DFT results

Compound	System	Functional	Remark	Lower limit of log10 of the uptake rate on Ru(0001) over that on chlorinated Si3N4 (350 °C)	Upper limit of log10 of the uptake rate on Ru(0001) over that on chlorinated Si3N4 (350 °C)
bare Ru(0001) versus β-Si3N4(0001) with 6.0 Cl and 6.0 NH per nm²	initial uptake of RuO4 with no inhibitor, precursor at 10 Pa	transition-state theory on optB88-vdW//r²SCAN+rVV10 (no better than guessing on published processes)	r2SCAN+rVV10 missed its lab check on sticking probabilities; first steps on ideal surfaces, not a film's selectivity; the limits are for a further step that takes 1 s or no time; this approach missed its lab check on selectivity; uptake on Ru(0001) may be too high; uptake on chlorinated Si3N4 may be too low	15.5	17.2